Q: What does DFT (r2SCAN) give for TlBa2IrNb2O9 (R-3m)?
A: The shear modulus G is 42 GPa and the elastic modulus is 113 GPa.

Q: What does hybrid DFT (HSE06) give for Ba1 S4 W1 (I41/a)?
A: The calculated minimum direct band gap is 2.40 eV.

Task: estimate the DFT (r2SCAN) result for Al1 Nb1 Sb1 (P4/nmm).
Answer: heat of formation -0.26 eV per atom

Q: What does r2SCAN+rVV10 give for La2 O1 (P4/mmm)?
A: The net magnetic moment μ is 0.00 μ_B/atom.

Q: What does DFT (r2SCAN) give for Zr3Pt3In2Sb (Imm2)?
A: The net magnetic moment μ is 0.00 μ_B/atom.

Task: estimate the DFT (r2SCAN) result for In3 O6 Rh1 (Ia-3).
Answer: net magnetic moment μ 0.00 μ_B/atom

Task: estimate the r2SCAN+rVV10 result for Cs3Ga3C16 (P6/mmm).
Answer: shear modulus G 49 GPa and elastic modulus 121 GPa

Q: What does DFT (r2SCAN) give for Ge1 Li8 O6 (P63cm)?
A: The B0 is 81 GPa.

Task: estimate the DFT (r2SCAN) result for Ag2 Al2 C1 Ga1 (P-3m1).
Answer: net magnetic moment μ 0.00 μ_B/atom

Task: estimate the DFT (r2SCAN) result for Co2 Cu1 Ni2 (R3m).
Answer: volume per atom 10.8 Å^3/atom

Q: What does r2SCAN+U+rVV10 give for Mg1 O2 V1 (R-3m)?
A: The net magnetic moment μ is 0.00 μ_B/atom.

Q: What does DFT (r2SCAN) give for Ba1 In1 O6 Sr1 Ta1 (I-4)?
A: The net magnetic moment μ is 0.00 μ_B/atom.